{"formula": "PtAuAgZn (110)", "sg": "#99", "case": "6.1 Å thin film", "xc": "DFT-HSE06", "theoretical energy band gap [eV]": 0.00}
{"formula": "TiRu5Al4", "sg": "#123", "case": "neutral ruthenium vacancy (site 1 of 3), 40 atoms per supercell", "xc": "DFT-PBEsol", "remark": "doubtful", "electronic DOS in a window of about ±0.4 eV centered on the Fermi energy [states/eV per atom]": 0.625}
{"formula": "Fe2Pd8Sb (001)", "sg": "#12", "case": "11.8 Å thin film", "xc": "DFT-r2SCAN", "average nearest-neighbor distance ⟨dNN⟩ [Å]": 2.594, "film thickness t from the outermost nuclear positions [Å]": 11.04, "shortest nearest-neighbor distance [Å]": 2.474}
{"formula": "Mg3YSc3 (0001)", "sg": "#176", "case": "13.1 Å thin film", "xc": "HSE03", "remark": "doubtful: it includes the strain energy of another functional's geometry", "specific surface energy [J m⁻²]": 1.05}